| Compound | Space group | Method | Result |
|---|---|---|---|
| Y6BiP3S2 | C2/m | r2SCAN | plasma energy ħω_p 3.86 eV; square root of the mean-square Fermi velocity 7.02 ×10⁵ m/s; resistivity–mean free path product (ρλ) 23.7 ×10⁻¹⁶ Ω m²; plasma frequency along the direction where it is lowest 3.57 eV; largest principal plasma frequency 4.05 eV; ρλ product along the best axis 21.3 ×10⁻¹⁶ Ω m² |
| Ti2Nb3Mo4 | #164 | r2SCAN | plasma energy ħω_p 4.81 eV; square root of the mean-square Fermi velocity 3.74 ×10⁵ m/s; resistivity–mean free path product (ρλ) 8.78 ×10⁻¹⁶ Ω m²; plasma frequency along the direction where it is lowest 4.72 eV; largest principal plasma frequency 4.86 eV; ρλ product along the best axis 8.48 ×10⁻¹⁶ Ω m² |
| Ca2Cu3Ga5 | #72 | r2SCAN | plasma energy ħω_p 5.21 eV; square root of the mean-square Fermi velocity 7.04 ×10⁵ m/s; resistivity–mean free path product (ρλ) 13.5 ×10⁻¹⁶ Ω m²; plasma frequency along the direction where it is lowest 5.09 eV; largest principal plasma frequency 5.38 eV; ρλ product along the best axis 12.1 ×10⁻¹⁶ Ω m² |
| NbRhPt3 | #63 | r2SCAN | plasma energy ħω_p 3.40 eV; square root of the mean-square Fermi velocity 2.76 ×10⁵ m/s; resistivity–mean free path product (ρλ) 13.5 ×10⁻¹⁶ Ω m²; plasma frequency along the direction where it is lowest 2.94 eV; largest principal plasma frequency 3.63 eV; ρλ product along the best axis 11.9 ×10⁻¹⁶ Ω m² |
| antifluorite dirhodium phosphide | - | r2SCAN | plasma energy ħω_p 6.88 eV; square root of the mean-square Fermi velocity 9.14 ×10⁵ m/s; resistivity–mean free path product (ρλ) 9.57 ×10⁻¹⁶ Ω m² |
| Pt2Cu2Zn7 | #44 | r2SCAN | plasma energy ħω_p 6.05 eV; square root of the mean-square Fermi velocity 8.66 ×10⁵ m/s; resistivity–mean free path product (ρλ) 12.1 ×10⁻¹⁶ Ω m²; plasma frequency along the direction where it is lowest 5.18 eV; largest principal plasma frequency 7.03 eV; ρλ product along the best axis 9.25 ×10⁻¹⁶ Ω m² |
| SrPt8P2 | #12 | r2SCAN | plasma energy ħω_p 3.78 eV; square root of the mean-square Fermi velocity 4.68 ×10⁵ m/s; resistivity–mean free path product (ρλ) 17.4 ×10⁻¹⁶ Ω m²; plasma frequency along the direction where it is lowest 2.94 eV; largest principal plasma frequency 4.24 eV; ρλ product along the best axis 13.9 ×10⁻¹⁶ Ω m² |
| Cr6RuIr5 | #71 | r2SCAN | plasma energy ħω_p 4.48 eV; square root of the mean-square Fermi velocity 2.81 ×10⁵ m/s; resistivity–mean free path product (ρλ) 7.88 ×10⁻¹⁶ Ω m²; plasma frequency along the direction where it is lowest 4.13 eV; largest principal plasma frequency 4.84 eV; ρλ product along the best axis 6.84 ×10⁻¹⁶ Ω m² |
| Sc3SiN2 | #194 | r2SCAN | plasma energy ħω_p 3.58 eV; square root of the mean-square Fermi velocity 6.12 ×10⁵ m/s; resistivity–mean free path product (ρλ) 24.5 ×10⁻¹⁶ Ω m²; plasma frequency along the direction where it is lowest 1.56 eV; largest principal plasma frequency 4.24 eV; ρλ product along the best axis 17.7 ×10⁻¹⁶ Ω m² |
| CaMg2In2 | I4/mmm | r2SCAN | plasma energy ħω_p 5.03 eV; square root of the mean-square Fermi velocity 7.87 ×10⁵ m/s; resistivity–mean free path product (ρλ) 16.3 ×10⁻¹⁶ Ω m²; plasma frequency along the direction where it is lowest 3.64 eV; largest principal plasma frequency 5.60 eV; ρλ product along the best axis 13.2 ×10⁻¹⁶ Ω m² |
| YRh3Sn2 | #183 | r2SCAN | plasma energy ħω_p 4.50 eV; square root of the mean-square Fermi velocity 8.05 ×10⁵ m/s; resistivity–mean free path product (ρλ) 20.1 ×10⁻¹⁶ Ω m²; plasma frequency along the direction where it is lowest 3.00 eV; largest principal plasma frequency 6.55 eV; ρλ product along the best axis 10.2 ×10⁻¹⁶ Ω m² |
| AgAu5Zn | P4/mmm | r2SCAN | plasma energy ħω_p 7.20 eV; square root of the mean-square Fermi velocity 11.1 ×10⁵ m/s; resistivity–mean free path product (ρλ) 11.4 ×10⁻¹⁶ Ω m²; plasma frequency along the direction where it is lowest 6.94 eV; largest principal plasma frequency 7.32 eV; ρλ product along the best axis 11.0 ×10⁻¹⁶ Ω m² |